DFT results

HfZrPtS6 (space group Cm) by optB88-vdW => hole mass (harmonic mean over directions) 0.701 m_e
Cs2PbCl4Br2 (space group I4/mmm) by GGA-PBEsol (remark: doubtful) => hole mass (harmonic mean over directions) 1.278 m_e
Cd2HgZnS4 (space group Cm) by r²SCAN => hole mass (harmonic mean over directions) 0.326 m_e
Sr3CdS4 (space group Pm-3m) by mBEEF (remark: doubtful) => hole mass (harmonic mean over directions) 0.776 m_e
BaTiN2 (space group I-42d) by GLLB-SC => hole mass (harmonic mean over directions) 0.747 m_e
Mg2GeSiP4 (space group I-4) by GLLB-SC => hole mass (harmonic mean over directions) 0.401 m_e
Li2MgCl4 (space group Cmmm) by PBEsol+D3(BJ) (remark: doubtful) => hole mass (harmonic mean over directions) 1.478 m_e
ZnSiN2 (space group R-3m) by r²SCAN => hole mass (harmonic mean over directions) 0.669 m_e
K2BaMoWO8 (space group R3m) by TPSS (remark: doubtful) => hole mass (harmonic mean over directions) 4.626 m_e
Rb2AuF5 (space group P4/mmm) by r²SCAN (remark: doubtful) => hole mass (harmonic mean over directions) 1.096 m_e
RbN3 (space group R-3m) by GGA-PBEsol (remark: doubtful) => hole mass (harmonic mean over directions) 2.163 m_e
Ag3SeF (space group R3) by r2SCAN+D3(BJ) => hole mass (harmonic mean over directions) 0.804 m_e
LiNbS3 (space group R3c) by MS-B86bl => hole mass (harmonic mean over directions) 0.836 m_e
LaFI2 (space group P6_3/mmc) by r2SCAN+D3(BJ) => hole mass (harmonic mean over directions) 0.797 m_e
Sr2PtH4 (space group I4/mmm) by r2SCAN+D3(BJ) => hole mass (harmonic mean over directions) 0.513 m_e
Ba4AsTe2I (space group I4/mmm) by MS-PBEl => hole mass (harmonic mean over directions) 0.603 m_e
CaHg2Zn2Te5 (space group R3m) by r2SCAN+D3(BJ) => hole mass (harmonic mean over directions) 0.273 m_e
Sr2AsCl (space group R-3m) by BEEF-vdW => hole mass (harmonic mean over directions) 0.690 m_e, shear modulus (Hill average) 16.69 GPa, Young's modulus (Hill average) 41.58 GPa, elastic constant C11 58.55 GPa, elastic constant C12 17.77 GPa
ordered ZnSe0.75Te0.25 (space group P3m1) by r²SCAN => hole mass (harmonic mean over directions) 0.312 m_e
AgGaSTe (space group I212121) by GGA-PBEsol (remark: doubtful) => hole mass (harmonic mean over directions) 0.170 m_e
Na2PbGeTe2Se2 (space group Fmm2) by r²SCAN => hole mass (harmonic mean over directions) 0.458 m_e, highest zone-centre vibration of the computed cell 265.5 cm⁻¹, energy of mixing from Na2PbGeSe4 and Na2PbGeTe4 in the Cm structure -1.297 meV/atom
Bi4SeS3Te2 (space group Pm) by rVV10 => hole mass (harmonic mean over directions) 0.530 m_e, highest zone-centre vibration of the computed cell 216.8 cm⁻¹, energy of mixing from Bi2Se2Te and Bi2S2Te in the R-3m structure 0.603 meV/atom
InB3N4 (space group Cm) by r2SCAN+rVV10 (remark: doubtful) => hole mass (harmonic mean over directions) 0.692 m_e
W4Se3S3Te2 (space group P1) by HSE06+D3(BJ) => hole mass (harmonic mean over directions) 0.697 m_e, shear modulus (Hill average) 53.04 GPa, Young's modulus (Hill average) 127.8 GPa, highest zone-centre vibration of the computed cell 420.1 cm⁻¹, energy of mixing from W2S3Te and W2Se3Te in the Cm structure 9.267 meV/atom, Poisson's ratio (Hill average) 0.204